1. Ba2O6SbTl (Fm-3m), (311) slab: r2SCAN ionization potential 5.6 eV